Compound	Symmetry	Functional	Remark	Pugh's ratio B/G	Longitudinal sound velocity [km s⁻¹]	Shear-wave speed c_s [km s⁻¹]	Average acoustic velocity [km s⁻¹]	Debye temperature [K]	Minimum lattice contribution to the thermal conductivity [W m-1 K-1]
Na2FeO4	Cmcm	r2SCAN+U	-	2.25	4.94	2.61	2.91	365	1.0
ScCoBi	F-43m	r2SCAN	metallic, and in good metals electrons carry most of the heat	1.62	4.24	2.47	2.74	299	0.69
PdFe2Zr5	I4/mcm, No. 140	r2SCAN	metallic, and in good metals electrons carry most of the heat	4.14	4.44	1.90	2.14	240	0.64
SnSb4Te7	P-3m1, No. 164	r2SCAN+rVV10	-	1.53	3.13	1.85	2.05	191	0.37
YRu2SiP	I4mm	r2SCAN	metallic, and in good metals electrons carry most of the heat	1.61	6.58	3.84	4.26	503	1.2
Cr2CuO6	P-1, No. 2	r2SCAN+U	-	1.49	5.10	3.03	3.36	435	1.2
Sr3B6O13H2	P-1, No. 2	r2SCAN	-	2.06	6.46	3.51	3.92	534	1.6
Ag4SrP2	R-3m, No. 166	r2SCAN	-	3.05	3.87	1.85	2.08	228	0.57
HfCuYS4	Imma, No. 74	r2SCAN	-	2.07	4.92	2.67	2.97	318	0.74
orthorhombic antiperovskite Sr3SiO	-	r2SCAN+rVV10	-	1.39	5.02	3.04	3.36	341	0.72
FeYGe2O7	C2/m, No. 12	r2SCAN+U	-	3.84	5.67	2.49	2.82	362	1.1
AuPb2I7	P-1, No. 2	r2SCAN+rVV10	-	1.91	2.14	1.19	1.32	117	0.22
Ta2NbS6	C2/m	r2SCAN+rVV10	metallic, and in good metals electrons carry most of the heat	1.76	3.69	2.10	2.33	255	0.59
ScSn3	Cmcm	r2SCAN	metallic, and in good metals electrons carry most of the heat	1.78	4.11	2.33	2.59	265	0.58
FeLa2Ge2	C2/m, No. 12	r2SCAN	metallic, and in good metals electrons carry most of the heat	1.69	4.21	2.42	2.69	278	0.61
MgBe2P2	P-3m1	r2SCAN	-	1.46	8.60	5.15	5.70	700	1.8